DFT results

Task: estimate the PBE+D3(BJ) result for PdTiMoS6 (space group Cm).
Answer: mean layer spacing 5.575 Å

Q: What does GGA-PBEsol give for a (001)-oriented surface of Al4 Ge1 O8 (space group C2/m, monoclinic) (22.7 Å film)?
A: The electron affinity (EA) is 4.55 eV.

Task: estimate the GGA-PBE result for Cr3 Mo1 (space group Fm-3m, cubic) (remark: doubtful).
Answer: enthalpy of mixing ΔH_mix with respect to pure Im-3m chromium and Im-3m molybdenum 58.74 meV/atom

Task: estimate the HSE result for a (010)-oriented surface of orthorhombic cesium lead bromide (9.1 Å film).
Answer: calculated lowest direct band-gap energy E_dir 4.098 eV